MgHg3S3Se [R3m], neutral Mg-on-Hg antisite (next to 3 S and 1 Se), 32-atom cell, from the pure elements; r²SCAN; formation energy: -2.70 eV
L12 PdCu3; r²SCAN+SOC; density of states within about 0.4 eV of the Fermi level: 0.356 states/eV per atom
Sn3Se4(001) surface [C2/m, no. 12], 6.2 Å slab; MACE-MPA-0 (machine-learned potential); surface energy: 0.34 J/m2
Ca3Mg2Al7 [C2/m, no. 12], mercury dopant on an aluminum site (6-fold site), substituted fraction x = 1/21; HSEsol; density of states within about 0.4 eV of the Fermi level: 0.356 states/eV per atom
Sc4PdAg3(110) surface [P4/mmm, no. 123], 9.4 Å slab; PET-OMat-S (machine-learned potential); surface energy: 1.01 J/m2
Au4Cu4Sn(001) surface [I4/m, no. 87], 8.7 Å slab; vdW-DF2 (remark: doubtful: it includes the strain energy of another functional's geometry); surface energy: 0.45 J/m2
ScSbSeTe2 [C2/m], sheet, 1 layer; rVV10; cleavage energy: 0.39 J/m2
CaAuCuGe2 [I-4m2, no. 119], neutral copper vacancy, pure-element reservoirs, 25-atom supercell; GGA-PBEsol; formation energy: 0.64 eV
TaIr2Cu(100) surface [I4/mmm, no. 139], 4.0 Å slab; r²SCAN; surface energy: 2.91 J/m2
YCuBC(100) surface [P4/nmm, no. 129], 3.5 Å slab; r²SCAN (remark: doubtful); density of states within about 0.2 eV of the Fermi level: 0.386 states/eV per atom
Ca2AgZn4Ge3 [P-4m2], neutral Ca vacancy, 30-atom cell; GGA-PBEsol; density of states within about 0.4 eV of the Fermi level: 0.304 states/eV per atom
ordered ScAs0.25Sb0.75 [Cmmm, no. 65], selenium dopant on an antimony site (site 2 of 2), substituted fraction x = 1/12; GGA-PBEsol; density of states within about 0.4 eV of the Fermi level: 0.235 states/eV per atom
Fe2Te [P-3m1, no. 164]; r²SCAN+rVV10; density of states within about 0.2 eV of the Fermi level: 0.435 states/eV per atom; spin polarisation near the Fermi level: -21.84 %; largest spin moment on one atom: 2.971 μB
Hg3STe2(100) surface [Imm2, no. 44], 8.9 Å slab; vdW-DF-cx; electron affinity: 4.49 eV
Au3CuSn4 [P-3m1, no. 164], bismuth dopant on a tin site (site 1 of 4), substituted fraction x = 1/24; SG4 (remark: doubtful: it includes the strain energy of another functional's geometry); substitution energy: 0.43 eV
TiAl2 [Cmmm, no. 65], ruthenium dopant on an aluminum site (site 1 of 3), dopant: Ru, 12.5%; HSE06; density of states within about 0.4 eV of the Fermi level: 0.506 states/eV per atom